First-principles data

PBE+D3(BJ) run on trigonal SSeSn (#156), isolated sheet, 2L finished: VBM depth below vacuum = 5.96 eV
GGA-PBEsol run on rhombohedral AsBiGaIn (#160), (11-20)-oriented surface, 8.9 Å thick finished: VBM depth below vacuum = 4.37 eV
HSE run on tetragonal Ga2InPSb2 (#119), (100)-oriented surface, 8.5 Å thick finished: VBM depth below vacuum = 4.81 eV
r²SCAN run on monoclinic GeN4Sn2 (#11), (010)-oriented surface, 6.6 Å thick finished: VBM depth below vacuum = 6.08 eV
HSE06@PBE run on orthorhombic hafnium orthosilicate (#65), (010)-oriented surface, 13.1 Å thick finished: VBM depth below vacuum = 8.48 eV
GGA-PBEsol run on rock-salt zinc(II) oxide (#225), (001)-oriented surface, 8.5 Å thick finished: VBM depth below vacuum = 5.19 eV [measured: ZnO (P63mc): ionisation energy = 7.7 eV (hole-blocking layer, quoted as HOMO level)]
DFT-LDA run on monoclinic ordered HfSSe0.5Te0.5 (#6), isolated sheet, thickness 1 layer finished: VBM depth below vacuum = 5.20 eV
HSE06@PBE run on gallium aluminum antimonide GaAl2Sb3, (11-20)-oriented film, ≈9-Å-thick layer, film plane {110} in the underlying cubic frame, outermost Sb exchanged for As finished: VBM depth below vacuum = 5.23 eV
HSEsol run on orthorhombic In3PSb2 (#44), (010)-oriented surface, 20.1 Å thick finished: VBM depth below vacuum = 4.99 eV
HSE06@PBE run on zinc-blende magnesium selenide (#216), (110)-oriented surface, 16.8 Å thick finished: VBM depth below vacuum = 6.85 eV
GGA-PBE run on rhombohedral AlAsGaN (#160), (11-20)-oriented surface, 3.5 Å thick finished: VBM depth below vacuum = 5.33 eV
GGA-PBE run on rhombohedral ordered In0.8Al0.2P0.6Sb0.4 (#160), (010)-oriented surface, 6.4 Å thick finished: VBM depth below vacuum = 4.91 eV
PBE+D3 run on trigonal calcium cadmium arsenide CaCd2As2 (#164), (11-20)-oriented surface, 4.5 Å thick finished: VBM depth below vacuum = 4.73 eV
PBE0@PBE run on rhombohedral PbSSeSn (#160), (11-20)-oriented surface, 4.2 Å thick finished: VBM depth below vacuum = 5.45 eV
HSE06@PBE run on orthorhombic Al3AsP2 (#44), (010)-oriented surface, 17.8 Å thick finished: VBM depth below vacuum = 5.92 eV
PBE+D4 run on rhombohedral ordered Li2S0.5Se0.5 (#166), (11-20)-oriented surface, 4.2 Å thick finished: VBM depth below vacuum = 5.21 eV
PW91 run on rock-salt scandium mononitride (#225), (001)-oriented surface, 6.7 Å thick finished: VBM depth below vacuum = 3.49 eV
SCAN run on magnesium tetrahydroaluminate, isolated sheet finished: VBM depth below vacuum = 8.18 eV
r²SCAN+rVV10 run on TiGeO4 (Cmmm), (010) surface, 12.9 Å film finished: VBM depth below vacuum = 8.13 eV
DFT-LDA run on rhombohedral BrHg2P (#160), (11-20)-oriented surface, 6.5 Å thick finished: VBM depth below vacuum = 5.78 eV
HSE run on cubic argentous oxide, (111)-oriented surface, 5.4 Å thick finished: VBM depth below vacuum = 5.95 eV
revPBE run on orthorhombic yttrium scandium nitride YSc2N3 (#71), (010)-oriented surface, 7.0 Å thick finished: VBM depth below vacuum = 2.90 eV
HSE06@PBE run on tetragonal barium tetrafluorostannate (#129), isolated sheet, thickness 1 layer finished: VBM depth below vacuum = 6.38 eV
GGA-PBE run on ordered CrBr1.5Cl1.5, isolated sheet (remark: doubtful) finished: VBM depth below vacuum = 6.32 eV